First-principles data

r2SCAN+rVV10 predicts that C_Se in free-standing monolayer 2H-WSe2 under 2% biaxial compressive strain (remark: a lower bound, as the guest's own compounds aren't counted; not checked against measurements) has a formation energy of the neutral defect under W-rich conditions, with C from graphite of 2.22 eV and a formation energy of the neutral defect under Se-rich conditions, with C from graphite of 3.01 eV.